Simulation summary

Q: What does PBEsol give for NaLaS2 (R-3m, No. 166) (at 4.5 GPa)?
A: The bulk modulus is 61 GPa.

Task: estimate the CHGNet 0.3.0 (machine-learned potential) result for Ba2MgCrO6 (P4/mmm, No. 123).
Answer: bulk modulus 92 GPa

Q: What does PET-OMat-S (machine-learned potential) give for NbNi2Ga (P4/mmm)?
A: The bulk modulus is 173 GPa.

Q: What does PBEsol give for Li3Au (Fm-3m, No. 225)?
A: The bulk modulus is 38 GPa.

Task: estimate the Stillinger-Weber (force field) result for Hg4Se3Te (P3m1).
Answer: bulk modulus 48 GPa

Q: What does MACE-MPA-0 (machine-learned potential) give for SrCaS2 (R-3m)?
A: The bulk modulus is 54 GPa.

Task: estimate the SevenNet-0 (machine-learned potential) result for Sr2ZrSnO6 (C2/m, No. 12).
Answer: bulk modulus 146 GPa

Q: What does SevenNet-l3i5 (machine-learned potential) give for BaHgSe2 (R-3m, No. 166)?
A: The bulk modulus is 19 GPa.

Q: What does PBE give for cubic PbTiO3 (Pm-3m) (started as Pm-3m)?
A: The bulk modulus is 173 GPa.
Measurements on PbTiO3 (tetragonal perovskite, P4mm) find a bulk modulus of 88 GPa (single crystal, Brillouin light scattering).

Q: What does PBEsol give for rock-salt InN (Fm-3m, No. 225)?
A: The bulk modulus is 167 GPa.
When InN (Fm-3m) is measured, the bulk modulus is 170 GPa (rocksalt).

Task: estimate the RPBE result for L12 TiZn3 (Pm-3m).
Answer: bulk modulus 91 GPa

Task: estimate the MACE-MPA-0 (machine-learned potential) result for Ca4CSI2 (C2/m, No. 12).
Answer: bulk modulus 38 GPa

Task: estimate the PET-OMat-S (machine-learned potential) result for RbSn2AsBr2 (P-6m2, No. 187) (on the lattice of RbPb2AsBr2).
Answer: bulk modulus 21 GPa

Task: estimate the PET-OMAD-S (machine-learned potential) result for ordered W0.5Mo0.5N (P3m1, No. 156).
Answer: bulk modulus 274 GPa

Task: estimate the PET-OMat-S (machine-learned potential) result for FeCo2Pd (P4/mmm, No. 123).
Answer: bulk modulus 169 GPa

Q: What does MACE-MPA-0 (machine-learned potential) give for ordered Al0.5InGa0.5O3 (R3, No. 146)?
A: The bulk modulus is 180 GPa.